First-principles data

Formula & System & Functional & Remark & Result \\
\hline
Co(CO)$_3$(NO)* → Co(CO)$_2$(NO)* + CO* on Co(0001) & - & r²SCAN+rVV10//rev-vdW-DF2 & the same calculation in rev-vdW-DF2 missed its lab check; its magnetic state may differ from rev-vdW-DF2's; it probably has a faster way to split; no saddle, as the path falls straight to the products; the top lies below the separated reactants or products & barrier along the proposed path, relative to the gas-phase reactant -2.86 eV \\
gas-phase protolysis RuCp2 + N2H4 → Ru(NH2NH)Cp + CpH & - & transition-state theory with Eckart tunneling on PBE0-D3(BJ)//ωB97X-D3(BJ) & the same calculation in ωB97M-V missed its lab check on rates; part of the path wasn't followed, so the barrier may be higher & log10 k at 100 °C (high-pressure limit, k in cm³ molecule⁻¹ s⁻¹) -39.6; log10 k at 200 °C (high-pressure limit, k in cm³ molecule⁻¹ s⁻¹) -33.8; log10 k at 300 °C (high-pressure limit, k in cm³ molecule⁻¹ s⁻¹) -30.3; log10 k at 400 °C (high-pressure limit, k in cm³ molecule⁻¹ s⁻¹) -27.8 \\
CoSi$_2$(111) surface reaction Si$_3$H$_8$* → SiH$_3$SiH$_2$SiH$_2$* + H* (Si-terminated slab, 16.1 at./nm² of preadsorbed Si) & 1.12 nm² cell & r²SCAN+rVV10//rev-vdW-DF2 & not checked against measurements & ΔE of reaction with adsorbates at infinite separation -1.16 eV \\
W$_{45}$N$_{30}$O$_{25}$ with an amorphous structure & melt-quenched & LDA on PBEsol geometries & not fully relaxed; a learned potential made the glass & DOS at the Fermi level 0.37 states/(eV atom) \\